DFT results

1. (101) Ba2ZrO3 surface [Immm]: r²SCAN+rVV10 workfunction 2.55 eV
2. PrPdZn [P-62m]: DFT (r2SCAN) volume 21.2 Å³ per atom
3. Hg2ZnSe3 [Cc], point defect Al_i: r²SCAN+rVV10 voltage for inserting one aluminum atom -0.14 V, ΔV_rel(Al_i) 23.9 Å³, change in total magnetization of the cell upon insertion of one Al atom 0.00 μ_B
4. Sr3Ga3N5 [C2/c]: DFT (r2SCAN) K0 92 GPa
5. Nd4PdO7 [P-1]: DFT (r2SCAN) volume 15.0 Å³ per atom
6. NaSn4Se5 [I4/m]: r²SCAN+rVV10 K0 51 GPa
7. YMgNi [Cmcm]: DFT (r2SCAN) K0 60 GPa
8. Sr2Rh4SnSb3 [P-4m2]: DFT (r2SCAN) density 8.07 g cm⁻³, formation energy ΔEcp relative to the most competing phases -4 meV/atom, atomization energy per atom 4.40 eV per atom, DOS at the Fermi level 0.55 per eV per atom
9. Cs3GeSe3 [C2/m]: an optimally tuned hybrid with spin-orbit coupling calculated bandgap 3.36 eV
10. VNi12Ge3 [P4/mmm]: r²SCAN+rVV10 volume 10.9 Å³ per atom
11. MgZrN2 [I41/amd], (105) surface: DFT (r2SCAN) specific surface energy 1.62 J m-2
12. Ba3Fe2O6 [R-3]: r²SCAN+U density 5.07 g cm⁻³, formation energy ΔEcp relative to the most competing phases 41 meV/atom